Simulation summary

At the optB88-vdW//rev-vdW-DF2 level, CH3CH2CH2* → CH3CH2CH* + H* on Ru(0001) (remark: the same calculation in rev-vdW-DF2 missed its lab check) shows a reaction barrier measured from the adsorbed reactant of 0.25 eV. According to RPBE//rev-vdW-DF2, the elementary step SiH3OH* + * → SiH3* + OH* on Mo(110) (remark: it probably has a faster way to split) has a reaction barrier measured from the adsorbed reactant of 0.70 eV and a transition-state energy referenced to the vapour-phase reactant of -1.21 eV.